Computed values

The reaction Si-N + CH3OH → Si-OCH3 + H-N of one molecule with one Si-N bond in amorphous SiBCN with 8% H (modelled as Si28B24N54C8H10) (at one 1.75 Å bond picked as typical, with the attacked Si bonded to 4 N, and the leaving N to 3 Si at angles of 99° and 125° to the bond) was studied in r2SCAN+rVV10 (remark: the glass is a bond-switching model; other bonds change too; this glass's gap and easiest reactions may be those of defects; the attacked bond doesn't fully break), where its ZPE of the transition state minus that of the free gas and the empty glass equals -0.01 eV and its zero-point contribution to the energy of reaction (referenced to the isolated molecule and pristine glass) equals 0.10 eV.

Within r2SCAN+rVV10, the etch step (*N)2SiF2 + HCl(g) → (*N)SiClF2 + *NH (HCl breaking the Si-N back bond; once the site has reacted with 1 HF) on β-Si3N4(10-10) with 4.5 NH2 and 4.5 NH per nm² (1.32 nm² cell) (remark: the saddle covers only a later part of the step) is found to have a ΔE_ZPE of the transition state vs. separated reactants of 0.13 eV.

Within r2SCAN+rVV10, the etch step (*Si)SiF3 + Cl(g) → *Si• + SiClF3(g) (Cl• breaking the last Si-Si back bond; once the site has reacted with 2 F2) on (2×1)-reconstructed Si(100) carrying one F on every dimer atom (1.18 nm² supercell) (remark: without the halogen atom's spin-orbit coupling) is found to have a ZPVE correction to the saddle-point energy relative to isolated reactants of 0.00 eV, a zero-point energy change upon adsorption prior to reaction of 0.01 eV and a zero-point vibrational energy correction to the overall reaction energy, separated reactants to separated products of 0.01 eV.

The reaction Si-N + HCl → Si-Cl + H-N of one molecule with one Si-N bond in Si-rich a-SiN:H with 13 at.% H (Si52N56H16 model) (one scissile bond of 1.78 Å, chosen for a low-energy TS, Si under attack linked to 3 N and 1 Si, leaving-group N linked to 3 Si at 103° and 113° to the scissile bond) was studied in r2SCAN+rVV10 (remark: the glass is a bond-switching model; the attacked bond doesn't fully break), where its ZPE of the transition state minus that of the free gas and the empty glass equals -0.01 eV and its zero-point contribution to the energy of reaction (referenced to the isolated molecule and pristine glass) equals 0.15 eV.

Within r2SCAN+rVV10, the reaction Si-O + HCl → Si-Cl + H-O of one molecule with one Si-O bond in bond-switching model of amorphous SiO2 at normal density (for one 1.62 Å Si–O bond chosen for its low-energy transition state, attacked Si coordinated by 4 O, leaving O by 2 Si, Si–O–Si angle 122°) (remark: the glass is a bond-switching model; the attacked bond doesn't fully break) is found to have a ZPE of the transition state minus that of the free gas and the empty glass of 0.00 eV and a zero-point contribution to the energy of reaction (referenced to the isolated molecule and pristine glass) of 0.15 eV.

Within r2SCAN+rVV10, the reaction Ge-Ge + NH3 → Ge-NH2 + H-Ge of one molecule with one Ge-Ge bond in amorphous GeSe (at one 2.6 Å bond picked as typical, with the attacked Ge bonded to 3 Se and 1 Ge, and the leaving Ge to 2 Se and 1 Ge at angles of 94° and 103° to the bond) (remark: a learned potential made the glass; the attacked bond doesn't fully break) is found to have a ZPE of the transition state minus that of the free gas and the empty glass of -0.07 eV and a zero-point contribution to the energy of reaction (referenced to the isolated molecule and pristine glass) of -0.02 eV.

The ligand transfer F* + BCl3 → Cl* + BFCl2, which hands Cl to a top Ga atom (originally bonded to 5 F; already with 2 Cl in place of as many F) on 5-fold site on the GaF3(01-12) surface (2.01 nm² supercell) was studied in r2SCAN+rVV10 (remark: other bonds change too; the saddle covers only a later part of the step), where its ZPVE correction to the saddle-point energy relative to isolated reactants equals 0.01 eV.

Within r2SCAN+rVV10, the reaction Zr-O + H2S → Zr-SH + H-O of one molecule with one Zr-O bond in ZrO2 with an amorphous structure (at a typical 2.04 Å bond making Zr–O–Zr angles of 106° and 142°, target Zr bonded to 6 O, leaving O to 3 Zr) (remark: a learned potential made the glass; other bonds change too; the attacked bond doesn't fully break) is found to have a ZPE of the transition state minus that of the free gas and the empty glass of 0.07 eV and a zero-point contribution to the energy of reaction (referenced to the isolated molecule and pristine glass) of 0.20 eV.